Computed values

According to rev-vdW-DF2, HF adsorbed on Mo(321) (remark: this method missed its lab check on binding energies) has a harmonic ΔG_ads at 200 °C, 10 Pa of 0.43 eV, a harmonic ΔG_ads at 300 °C, 10 Pa of 0.63 eV and a harmonic ΔG_ads at 400 °C, 10 Pa of 0.84 eV. According to optB88-vdW//rev-vdW-DF2, CpH on Ru(0001) (remark: the same calculation in rev-vdW-DF2 missed its lab check on binding energies) has a harmonic ΔG_ads at 200 °C, 10 Pa of -0.89 eV, a harmonic ΔG_ads at 300 °C, 10 Pa of -0.62 eV and a harmonic ΔG_ads at 400 °C, 10 Pa of -0.34 eV. According to optB88-vdW//rev-vdW-DF2, MoF₃/MoSi₂(110) (tetragonal phase, Mo/Si-terminated) (remark: the same calculation in rev-vdW-DF2 missed its lab check on binding energies) has a harmonic ΔG_ads at 200 °C, 10 Pa of -2.61 eV, a harmonic ΔG_ads at 300 °C, 10 Pa of -2.33 eV and a harmonic ΔG_ads at 400 °C, 10 Pa of -2.06 eV. According to optB88-vdW//rev-vdW-DF2, AlCl₂I/Al₃Sc(111) with mixed Al/Sc termination (remark: the same calculation in rev-vdW-DF2 missed its lab check on binding energies; some starts fell apart, so it may be short-lived) has a harmonic ΔG_ads at 200 °C, 10 Pa of -0.92 eV, a harmonic ΔG_ads at 300 °C, 10 Pa of -0.66 eV and a harmonic ΔG_ads at 400 °C, 10 Pa of -0.41 eV. At the RPBE//rev-vdW-DF2 level, Rh(211) with adsorbed Al(CH₃)₃ (remark: the same calculation in rev-vdW-DF2 missed its lab check on binding energies; some starts fell apart, so it may be short-lived) shows a harmonic ΔG_ads at 200 °C, 10 Pa of 0.65 eV, a harmonic ΔG_ads at 300 °C, 10 Pa of 0.94 eV and a harmonic ΔG_ads at 400 °C, 10 Pa of 1.23 eV. According to rev-vdW-DF2, CH3I adsorbed on Co/Si-terminated CoSi(100) (remark: this method missed its lab check on binding energies) has a harmonic ΔG_ads at 200 °C, 10 Pa of 0.10 eV, a harmonic ΔG_ads at 300 °C, 10 Pa of 0.33 eV and a harmonic ΔG_ads at 400 °C, 10 Pa of 0.55 eV. At the rev-vdW-DF2 level, CpH adsorbed on Si-terminated ZrSi2(021) (axes c < a < b) (remark: this method missed its lab check on binding energies) shows a harmonic ΔG_ads at 200 °C, 10 Pa of -0.11 eV, a harmonic ΔG_ads at 300 °C, 10 Pa of 0.17 eV and a harmonic ΔG_ads at 400 °C, 10 Pa of 0.45 eV. According to rev-vdW-DF2, Co(0001) with adsorbed OCHCHCO (remark: this method missed its lab check on binding energies) has a harmonic ΔG_ads at 200 °C, 10 Pa of -0.63 eV, a harmonic ΔG_ads at 300 °C, 10 Pa of -0.33 eV and a harmonic ΔG_ads at 400 °C, 10 Pa of -0.03 eV. According to rev-vdW-DF2, Al(CH3CH(CH2)CH3)2(acac) adsorbed on Al-terminated θ-CuAl2(001) (acac: acetylacetonate) (remark: this method missed its lab check on binding energies) has a harmonic ΔG_ads at 200 °C, 10 Pa of -0.39 eV, a harmonic ΔG_ads at 300 °C, 10 Pa of -0.04 eV and a harmonic ΔG_ads at 400 °C, 10 Pa of 0.31 eV. According to r2SCAN+rVV10//rev-vdW-DF2, Ir(111) with adsorbed AlH₃ (remark: the same calculation in rev-vdW-DF2 missed its lab check on binding energies; a bond is so stretched that an adsorbate may be little more than its pieces) has a harmonic ΔG_ads at 200 °C, 10 Pa of -3.62 eV, a harmonic ΔG_ads at 300 °C, 10 Pa of -3.38 eV and a harmonic ΔG_ads at 400 °C, 10 Pa of -3.14 eV. At the r2SCAN+rVV10//rev-vdW-DF2 level, atomic I adsorbed on Si-terminated C54-TiSi2(111) (remark: the same calculation in rev-vdW-DF2 missed its lab check on binding energies) shows a harmonic ΔG_ads at 200 °C, 10 Pa of -1.48 eV, a harmonic ΔG_ads at 300 °C, 10 Pa of -1.27 eV and a harmonic ΔG_ads at 400 °C, 10 Pa of -1.07 eV. According to r2SCAN+rVV10//rev-vdW-DF2, TaCp(CO)4 adsorbed on Si-terminated TaSi2(10-12) (remark: the same calculation in rev-vdW-DF2 missed its lab check on binding energies; the surface itself rearranges) has a harmonic ΔG_ads at 200 °C, 10 Pa of 0.16 eV, a harmonic ΔG_ads at 300 °C, 10 Pa of 0.49 eV and a harmonic ΔG_ads at 400 °C, 10 Pa of 0.81 eV.